Computed values

| compound | theory | remark | result |
|---|---|---|---|
| tetragonal ZnGeAs$_{2}$(110)/tetragonal CuInSe$_{2}$(110) | r²SCAN+rVV10 | - | interface separation energy 1.32 J/m^2; minimum distance across the interface d$_{min}$ 2.35 Å; interface dipole Δ 0.0377 eV |
| cubic MgAg(100)/hexagonal WC(10-10) | r²SCAN+rVV10 | - | interface separation energy 2.62 J/m^2; minimum distance across the interface d$_{min}$ 2.17 Å; contact potential difference V$_{CPD}$ -2.01 eV |
| orthorhombic CuTe(001)/orthorhombic ZrGeTe$_{4}$(010) | r²SCAN+rVV10 | this method failed a lab check: work of separation | interface separation energy 0.225 J/m^2 |
| P63/mmc C(0001) on I4/mmm KrF2(112) | r²SCAN+rVV10 | this method failed a lab check: work of separation | interface separation energy 0.202 J/m^2 |
| rock-salt MgO(100)/tetragonal BaSe$_{3}$(100) | r²SCAN+rVV10 | - | interface separation energy 0.302 J/m^2; minimum distance across the interface d$_{min}$ 2.81 Å; interface dipole Δ -0.479 eV |
| tetragonal GeO$_{2}$(100)/trigonal CaCd$_{2}$P$_{2}$(0001) | r²SCAN+rVV10 | - | interface separation energy 0.540 J/m^2; minimum distance across the interface d$_{min}$ 2.41 Å; interface dipole Δ 1.48 eV |
| hexagonal BeO(10-10)/orthorhombic SrCaSn(001) | r²SCAN+rVV10 | - | interface separation energy 1.03 J/m^2; minimum distance across the interface d$_{min}$ 2.51 Å; interface dipole Δ 0.248 eV |
| P41212 Ti5Si4(100) on P42/mnm TiO2(110) | r²SCAN+rVV10 | this method failed a lab check: work of separation | interface separation energy 2.31 J/m^2 |
| spinel ZnRh$_{2}$O$_{4}$(110)/cubic BaF$_{2}$(110) | r²SCAN+rVV10 | - | interface separation energy 1.33 J/m^2; minimum distance across the interface d$_{min}$ 2.03 Å; interface dipole Δ 1.97 eV |
| Sn(100) on ZnO(10−10) (wurtzite structure) | r²SCAN+rVV10 | this method failed a lab check: a work of adhesion's change between two substrates | work of interfacial separation per unit area 0.920 J/m^2; adhesion energy W$_{ad}$ (capped at twice the metal's surface energy) 0.922 J/m^2 |
| P-3m1 CaCd2P2(0001) on P63mc CdSe(0001)A, fit 2 | r²SCAN+rVV10 | - | interface separation energy 0.874 J/m^2; minimum distance across the interface d$_{min}$ 2.78 Å; interface dipole Δ -0.520 eV |
| M-LiTa$_{3}$O$_{8}$(110)/ferroelectric orthorhombic ZrO$_{2}$(100), lattice match 2 | r²SCAN+rVV10 | - | interface separation energy 1.54 J/m^2; minimum distance across the interface d$_{min}$ 1.91 Å; interface dipole Δ 1.05 eV |
| monoclinic Hf$_{2}$Te(001)/α-Al(110), lattice match 3 | r²SCAN+rVV10 | - | interface separation energy 1.17 J/m^2; minimum distance across the interface d$_{min}$ 2.78 Å; contact potential difference V$_{CPD}$ -0.760 eV |
| Amm2 BaTiO3(100) on Fm-3m SrF2(110), fit 2 | r²SCAN+rVV10 | - | interface separation energy 1.38 J/m^2; minimum distance across the interface d$_{min}$ 1.98 Å; interface dipole Δ 1.18 eV |
| body-centered tetragonal In(101)/rhombohedral Pt$_{2}$Te$_{3}$(0001) | r²SCAN+rVV10 | - | interface separation energy 0.650 J/m^2; minimum distance across the interface d$_{min}$ 3.06 Å; contact potential difference V$_{CPD}$ -0.711 eV |
| hexagonal C(0001)/fcc Pd(111) | r²SCAN+rVV10 | - | interface separation energy 0.624 J/m^2; minimum distance across the interface d$_{min}$ 2.94 Å; contact potential difference V$_{CPD}$ -1.13 eV |
| I4/mmm Ca4Sb2O(001) on P42/mnm SnO2(100), fit 3 | r²SCAN+rVV10 | - | interface separation energy 0.995 J/m^2; minimum distance across the interface d$_{min}$ 2.26 Å; interface dipole Δ -1.45 eV |
| rhombohedral MgCN$_{2}$(01-12)/cubic MgS(100) | r²SCAN+rVV10 | - | interface separation energy 0.386 J/m^2; minimum distance across the interface d$_{min}$ 2.20 Å; interface dipole Δ -0.870 eV |
| P-3m1 CaCd2P2(0001) on R-3c Al2O3(0001) | r²SCAN+rVV10 | - | interface separation energy 1.24 J/m^2; minimum distance across the interface d$_{min}$ 2.30 Å; interface dipole Δ -0.862 eV |
| cubic CdF$_{2}$(111)/orthorhombic Si$_{2}$N$_{2}$O(010) | r²SCAN+rVV10 | - | interface separation energy 1.75 J/m^2; minimum distance across the interface d$_{min}$ 1.65 Å; interface dipole Δ -1.43 eV |
| orthorhombic Cu$_{2}$SnTe$_{3}$(010)/tetragonal AgInS$_{2}$(103), lattice match 3 | r²SCAN+rVV10 | this method failed a lab check: work of separation | interface separation energy 0.636 J/m^2 |
| Ru(0001)/Bi$_{2}$O$_{3}$(−101) interface | r²SCAN+rVV10 | this method failed a lab check: a work of adhesion's change between two substrates | work of interfacial separation per unit area 1.48 J/m^2; adhesion energy W$_{ad}$ (capped at twice the metal's surface energy) 1.48 J/m^2; equilibrium contact angle 123 deg |
| hexagonal MgB$_{2}$(10-11)/orthorhombic VB(010), lattice match 2 | r²SCAN+rVV10 | - | interface separation energy 4.73 J/m^2; minimum distance across the interface d$_{min}$ 1.81 Å; contact potential difference V$_{CPD}$ -0.355 eV |
| hexagonal Co(10-10)/cubic CaS(100) | r²SCAN+rVV10 | this method failed a lab check: work of separation | interface separation energy 1.56 J/m^2 |